Computed values

Ge on Si's site near the interface of SiO2 on Si0.75Ge0.25(110) strained to Si (a-SiO$_{2}$ side, 2.0 Å from interface 1, site with 4 O nearest neighbors) was studied in TASK (remark: one site in one model; shallow levels aren't counted), where its q (E$_{VBM}$ ≤ E$_{F}$ ≤ E$_{CBM}$, Si$_{0.75}$Ge$_{0.25}$) equals 0.00 e.

Al on Si's site near the interface of pseudomorphic Si0.75Ge0.25 on Si(001) (d = 2.1 Å from interface 1 into Si$_{0.75}$Ge$_{0.25}$, NN: 4 Si) was studied in r2SCAN meta-GGA (remark: one site in one model; shallow levels aren't counted), where its q (E$_{VBM}$ ≤ E$_{F}$ ≤ E$_{CBM}$, Si$_{0.75}$Ge$_{0.25}$) equals -1 e.